Simulation summary

With HSE06, we obtain for Sc on Mg's site next to a vacancy of Mg in MgO in Fm-3m (charge +2, spin 3/2, about C2v symmetry, nucleus: Mg with 6 O at 2.01 to 2.24 Å, 2.24 Å from the atom with the most spin, mean of 2 alike) (remark: the isotropic part lacks core polarization) a ²⁵Mg Fermi contact term a_iso of 1.89 MHz and an axial component b of the ²⁵Mg hyperfine tensor (A∥ = A_iso + 2b) of -0.27 MHz.